First-principles data

[DFT-r2SCAN] hexagonal Sc8NiGa3 (P6_3mc): volume = 20 Å^3/atom